[LAK ΔSCF on r2SCAN geometries] amorphous In-Ga-Zn oxide (In:Ga:Zn = 1:1:4), random atom, defect-free (remark: not checked against measurements; a learned potential made the glass): In 3d chemical shift with respect to the average In 3d binding energy in the defect-free film, highest of 12 sites = 0.39 eV, 1σ spread of the In 3d core-level binding-energy shift over 12 sites = 0.22 eV, average In 3d chemical shift for indium bonded to 5 O (9 sites, relative to the mean indium binding energy in the defect-free film) = -0.03 eV, average In 3d chemical shift for indium bonded to 6 O (3 sites, relative to the mean indium binding energy in the defect-free film) = -0.09 eV, mean O 1s core-level binding-energy shift over 48 sites (relative to the O mean in the defect-free film) = -0.03 eV, lowest O 1s core-level shift among 48 sites, relative to the mean O 1s binding energy of the defect-free film = -0.66 eV
[HSE06 ΔSCF on r2SCAN geometries] amorphous In-Ga oxide (In:Ga = 1:2), In atom (with a share of the trapped electrons; neighbours O at 2.12, 2.14, 2.14, 2.15 and 2.40 Å; nearest metal Ga at 2.68 Å; 2.22 Å from the defect) at an O vacancy (charge 0; the missing O was bonded to 1 In and 2 Ga; nearest metals Ga at 1.2 Å, In at 2.2 Å, Ga at 2.6 Å, Ga at 2.8 Å and Ga at 3.5 Å) (remark: not checked against measurements; a learned potential made the glass): In 3d chemical shift in binding energy, referenced to the average of all In sites in the defect-free film = -0.95 eV
[r2SCAN ΔSCF] amorphous In-Ga-Zn oxide (In:Ga:Zn = 10:1:1), In atom (with a share of the trapped electrons; neighbours O at 2.04, 2.17, 2.27, 2.39 and 2.56 Å; nearest metal Ga at 2.90 Å; 1.94 Å from the defect) at an O vacancy (charge 0; the missing O was bonded to 3 In and 1 Ga; nearest metals Ga at 1.7 Å, In at 1.9 Å, In at 2.4 Å, In at 2.9 Å and In at 3.5 Å) (remark: not checked against measurements; a learned potential made the glass): In 3d chemical shift in binding energy, referenced to the average of all In sites in the defect-free film = -0.24 eV
[r2SCAN ΔSCF] amorphous In-Ga-Zn oxide (In:Ga:Zn = 4:1:1), In atom (with a share of the trapped electrons; neighbours O at 2.10, 2.17, 2.24 and 2.29 Å; nearest metal In at 2.92 Å; 1.67 Å from the defect) at an O vacancy with one H 4.1 Å away (charge -1; as H on metal; the missing O was bonded to 3 In and 1 Ga; the metals nearest to the vacant site are In at 1.6 Å, In at 1.7 Å, In at 2.5 Å, In at 3.3 Å and In at 3.4 Å) (remark: not checked against measurements; a learned potential made the glass; it may ionize in a larger cell; metals trap two of the electrons, and in HSE06 such forms are almost never as stable as charge +1; without the cell's charged background, about 0.2 eV higher per unit of positive charge): In 3d chemical shift in binding energy, referenced to the average of all In sites in the defect-free film = -0.59 eV
[PBEsol ΔSCF on r2SCAN geometries] zinc-blende InP in No. 216, bismuth substituting for indium, charge +2, atom: In with 4 P at 2.54 to 2.62 Å, 4.2 Å from the defect (remark: such values missed their lab check, which had only other elements; one k-point can split like atoms by about 0.3 eV): In 3d XPS chemical shift relative to the defect-free host = 0.50 eV
[r2SCAN ΔSCF] non-crystalline In–Ga–Zn oxide with [In]:[Ga]:[Zn] = 3:2:1, In atom (neighbours O at 2.11, 2.16, 2.17, 2.23, 2.39 and 2.41 Å; nearest metal Ga at 3.06 Å; 3.08 Å from the defect) at interstitial H (charge +1; as a hydroxyl; nearest metals Ga at 2.5 Å, In at 2.6 Å, In at 2.8 Å, In at 3.1 Å and In at 3.3 Å) (remark: not checked against measurements; a learned potential made the glass; without the cell's charged background, about 0.2 eV higher per unit of positive charge): In 3d chemical shift in binding energy, referenced to the average of all In sites in the defect-free film = 0.63 eV
[HSE06 ΔSCF on r2SCAN geometries] amorphous In-Ga-Zn oxide (In:Ga:Zn = 3:1:1), In atom (with a share of the trapped electrons; neighbours O at 2.13, 2.19, 2.21 and 2.24 Å; nearest metal In at 2.80 Å; 3.03 Å from the defect) at interstitial H (charge -1; as a hydroxyl; nearest metals Zn at 2.3 Å, In at 2.4 Å, In at 2.5 Å, In at 3.0 Å and In at 3.2 Å) (remark: not checked against measurements; a learned potential made the glass; it may ionize in a larger cell; metals trap two of the electrons, and in HSE06 such forms are almost never as stable as charge +1; without the cell's charged background, about 0.2 eV higher per unit of positive charge): In 3d chemical shift in binding energy, referenced to the average of all In sites in the defect-free film = -0.11 eV
[HSE06 ΔSCF on r2SCAN geometries] amorphous indium zinc oxide with an atomic In:Zn ratio of 1:1, metal atom (of those within 4 Å) whose 1s level changes most at interstitial H (charge +1) (remark: not checked against measurements; a learned potential made the glass; without the cell's charged background, about 0.2 eV higher per unit of positive charge; some sites include a lasting rearrangement of the glass): average In 3d binding energy shift for 14 sites occupied by In, with respect to the In average in the defect-free film = 0.23 eV, ΔE_B(In 3d) relative to the In average in the defect-free film (minimum of 14 In sites) = -0.01 eV, shift in In 3d core-electron binding energy (ΔCEBE) from the In average of the film without defects, maximum of 14 indium sites = 0.50 eV, average In 3d chemical shift for indium bonded to 5 O (5 sites, relative to the mean indium binding energy in the defect-free film) = 0.19 eV, average In 3d chemical shift for indium bonded to 6 O (8 sites, relative to the mean indium binding energy in the defect-free film) = 0.22 eV